formula	space group	case	theory	result	measured
MgYAu2	P4/mmm	neutral Y vacancy, 32-atom cell	r²SCAN	maximum atomic displacement in the host lattice 0.316 Å	-
AgPtCuAl5	Cmcm	-	MACE-MPA-0 (machine-learned potential)	formation energy per atom -0.2 eV per atom	-
Ca2MgSbBi	Cmc21	-	HSE	theoretical minimum direct band gap 1.170 eV	-
SiO2 (silicon(IV) oxide)	P6322	-	HSE	theoretical maximum gap around the Fermi energy 7.317 eV; theoretical energy gap between occupied and unoccupied states 7.317 eV	SiO2 (phase not stated): band gap = 9.0 eV (300 K)
YSc8	I4/mmm	(110) surface, 6.9 Å film	GGA-PBEsol	surface energy 1.3 J m-2	-
Bi2O3 (bismuth sesquioxide)	Pbcn	(010) face, 5.2 Å slab	HISS	E_vac − E_CBM 1.6 eV	-
IrCu3(11-20) surface	R-3m	3.9 Å slab	r²SCAN	electron work function 4.5 eV	-
Mn2TiCrTe6	R3	V_Te^{×} (site 2 of 2), 30-atom supercell	HSE	net magnetic moment of the simulation cell (spin only) 8.367 μB; maximum atom-resolved spin moment 4.500 μB	-
KNa2YCl6	R3	Te_Cl (site 1 of 2), 1/18 substitution	r2SCAN+D3(BJ)-ATM	net magnetic moment of the simulation cell (spin only) 1 μB; maximum atom-resolved spin moment 0.645 μB	-
hexagonal chromium heminitride(10-10) surface	-	8.2 Å slab	GGA-PBEsol	electron work function 4.4 eV	Cr2N (P-31m): work function = 3.45 eV (film, 298 K, ion-plasma coating on steel, glow-discharge cleaned, contact potential difference)
TiTa2Mo6	P-31m	-	TM	formation energy per atom -0.1 eV per atom	-
theta-aluminum(III) oxide(100) surface	-	11.5 Å slab	HSE06@PBE	E_vac − E_CBM 2.0 eV	Al2O3 (phase not stated): electron affinity = 1 eV